{"formula": "HfO2:Ba (Pca2₁, 3.12% cation-site substitution, 1.56% of O sites vacant for charge balance)", "case": "(001)-oriented film, ε = +3% (biaxial), one Hf31BaO63 special quasirandom structure, monodomain, x1 along the long cell axis, x3 along P referenced to fluorite", "xc": "r²SCAN+rVV10", "remark": "not checked against measurements", "elastic constant C44 [GPa]": 81, "elastic constant C55 [GPa]": 41, "elastic constant C66 [GPa]": 87}